DFT results

* added helium atom in amorphous WN, mean across simulation cells, at the energetically most favorable site: r²SCAN (remark: a learned potential made the glass) distance from He to the nearest host atom 2.28 Å, coordination number of He 13